- TlCrS2 [R3m]: r²SCAN shifted to the HSE06 gap refractive index at 589 nm (across c) 3.70, refractive index at 589 nm (along c) 4.24
- triclinic CuMoO4 [P-1]: r²SCAN shifted to the HSE06 gap refractive index at 589 nm (at 34° from a) 2.17, refractive index at 589 nm (at 42° from c) 2.36, refractive index at 589 nm (at 25° from b) 2.60
- monoclinic Ag5Al2F12 [C2/m]: r²SCAN shifted to the HSE06 gap refractive index at 589 nm (nearly perpendicular to the ac plane) 2.68, refractive index at 589 nm (at 6° from c) 1.82, refractive index at 589 nm (nearly perpendicular to the bc plane) 2.34
- monoclinic Cl4CuNa2 [C2/m]: r²SCAN shifted to the HSE06 gap refractive index at 589 nm (at 43° from c) 1.59, refractive index at 589 nm (along b) 1.75, refractive index at 589 nm (at 44° from a) 1.77
- tetragonal BrF2IRa2 [P4mm]: r²SCAN+rVV10 shifted to the HSE06 gap refractive index at 589 nm (across c) 1.86, refractive index at 589 nm (along c) 1.85
- rhombohedral Ag2Br8Mn3 [R-3m]: r²SCAN+U+rVV10 shifted to the HSE06 gap refractive index at 589 nm (across c) 2.03, refractive index at 589 nm (along c) 2.06
- orthorhombic Bi2InK3 [Ibam]: r²SCAN shifted to the HSE06 gap+SOC refractive index at 589 nm (along a) 2.80, refractive index at 589 nm (along b) 2.76, refractive index at 589 nm (along c) 3.27
- BaGa2Te2S2 [Cccm]: r²SCAN+rVV10 shifted to the HSE06 gap refractive index at 589 nm (along a) 2.78, refractive index at 589 nm (along b) 2.34, refractive index at 589 nm (along c) 2.84